KB2NbO6 [R-3] / r2SCAN meta-GGA / cell parameter a 5.072 Å / lattice parameter c 16.87 Å / density 3.308 g/cm^3 / nearest-neighbor distance averaged over all atoms 1.575 Å
Ga5P4Sb [Cm] / HSE06 hybrid DFT / cell parameter a 13.11 Å / cell length b 3.955 Å / lattice parameter c 9.694 Å / density 4.510 g/cm^3 / nearest-neighbor distance averaged over all atoms 2.389 Å / conventional unit-cell parameter β 119.5 °
ordered Sn₀.₁₂₅Si₀.₈₇₅ [P-4m2, no. 115], ε_biax = -1% in the (001) plane / r2SCAN meta-GGA / cell parameter a 3.900 Å / lattice parameter c 11.27 Å / density 3.053 g/cm^3 / nearest-neighbor distance averaged over all atoms 2.384 Å / smallest first-neighbour distance of tin 2.536 Å / longest center-to-vertex distance in the Sn coordination polyhedron 2.536 Å
KMg4SbBi2 [P4/mmm], +2.4% uniaxial strain along [001] / HSE06 hybrid DFT / cell parameter a 4.730 Å / lattice parameter c 11.49 Å / density 4.368 g/cm^3 / nearest-neighbor distance averaged over all atoms 3.047 Å / smallest first-neighbour distance of potassium 4.022 Å / longest center-to-vertex distance in the K coordination polyhedron 4.730 Å
fluorite-type strontium bromide / r2SCAN meta-GGA / cell parameter a 7.407 Å / density 4.044 g/cm^3 / nearest-neighbor distance averaged over all atoms 3.207 Å / mean nearest-neighbour (NN) distance of bromine for a coordination number of 4 3.207 Å; vs experiment: SrBr2 (P4/n): density 4.2 g/cm³ (297 K)
LuMgNO [P4/mmm, no. 123] / r2SCAN meta-GGA / cell parameter a 3.261 Å / lattice parameter c 4.464 Å / density 8.018 g/cm^3 / nearest-neighbor distance averaged over all atoms 2.232 Å / smallest first-neighbour distance of magnesium 2.232 Å / longest center-to-vertex distance in the Mg coordination polyhedron 2.306 Å
CrVO4-type aluminum phosphate / r2SCAN meta-GGA / cell parameter a 5.109 Å / cell length b 7.568 Å / lattice parameter c 5.994 Å / density 3.494 g/cm^3 / nearest-neighbor distance averaged over all atoms 1.578 Å; vs experiment: AlPO4 (phase not stated): density 2.59 g/cm³ (288 to 298 K)
MoNi2Si3 [R3m] / r2SCAN meta-GGA / cell parameter a 3.745 Å / lattice parameter c 20.18 Å / density 6.047 g/cm^3 / nearest-neighbor distance averaged over all atoms 2.320 Å / mean nearest-neighbour (NN) distance of molybdenum for a coordination number of 10 2.622 Å
MgZn₂S₂Te [Imm2, no. 44], uniaxial strain ∥ [100]: -1.6% / r2SCAN meta-GGA / cell parameter a 3.968 Å / cell length b 4.082 Å / lattice parameter c 17.29 Å / density 4.112 g/cm^3 / nearest-neighbor distance averaged over all atoms 2.423 Å / smallest first-neighbour distance of sulfur 2.371 Å
GaBNAs [P-6m2] / HSE06+D3 / cell parameter a 3.267 Å / lattice parameter c 7.207 Å / density 4.224 g/cm^3 / nearest-neighbor distance averaged over all atoms 1.886 Å / smallest first-neighbour distance of boron 1.886 Å / longest center-to-vertex distance in the B coordination polyhedron 1.886 Å
L12 Fe₃Pt / r2SCAN meta-GGA / cell parameter a 3.744 Å / density 11.47 g/cm^3 / nearest-neighbor distance averaged over all atoms 2.647 Å / smallest first-neighbour distance of iron 2.647 Å / longest center-to-vertex distance in the Fe coordination polyhedron 2.647 Å; vs experiment: a = 3.73 Å (L1_2, ordered, below 850 C)
MoFe₃Si₂ [P4/mmm, no. 123] / r2SCAN meta-GGA / cell parameter a 2.714 Å / lattice parameter c 8.966 Å / density 8.038 g/cm^3 / nearest-neighbor distance averaged over all atoms 2.380 Å / mean nearest-neighbour (NN) distance of molybdenum for a coordination number of 12 2.651 Å
germanium dioxide [I4₁/amd, no. 141] / r2SCAN meta-GGA / cell parameter a 3.709 Å / lattice parameter c 9.062 Å / density 5.576 g/cm^3 / nearest-neighbor distance averaged over all atoms 1.876 Å; vs experiment: GeO2 (rutile, P42/mnm): density 6.2777 g/cm³ (298 K, X-ray density)
WMoO4 [Cmmm], -1.5% uniaxial strain along [001] / r2SCAN meta-GGA / cell parameter a 6.994 Å / cell length b 7.024 Å / lattice parameter c 2.655 Å / density 8.755 g/cm^3 / nearest-neighbor distance averaged over all atoms 1.963 Å / smallest first-neighbour distance of oxygen 1.942 Å
MoN [P63/mmc] / r2SCAN meta-GGA / cell parameter a 2.845 Å / lattice parameter c 11.39 Å / density 9.142 g/cm^3 / nearest-neighbor distance averaged over all atoms 2.156 Å / smallest first-neighbour distance of molybdenum 2.137 Å / longest center-to-vertex distance in the Mo coordination polyhedron 2.212 Å; vs experiment: MoN (hexagonal): density 9.18 g/cm³ (theoretical (full) density)
Be3ZnSe4 [P-43m], at 2.5 GPa / HSE06 hybrid DFT / cell parameter a 5.235 Å / density 4.725 g/cm^3 / nearest-neighbor distance averaged over all atoms 2.250 Å / smallest first-neighbour distance of selenium 2.231 Å / longest center-to-vertex distance in the Se coordination polyhedron 2.385 Å / relative volume variation -3.057 %